Simulation summary

r2SCAN+D3(BJ)-ATM run on tetragonal La2ScTe2S2 (#139), (100) face, 7.2-Å-thick slab finished: workfunction = 3.07 eV
sX-LDA run on cubic Zn4SSe3 (#215) finished: computed widest gap in the density of states around EF = 2.417 eV, computed highest occupied to lowest unoccupied eigenvalue gap = 2.417 eV
r2SCAN run on L12 Pd3Sn (Pm-3m), (311) surface, 3.6 Å film finished: workfunction = 4.76 eV
PBEsol run on YZr3N4 (Pm-3m), neutral C interstitial, 32-atom cell finished: N(E) within ~0.4 eV of EF = 0.256 states/eV per atom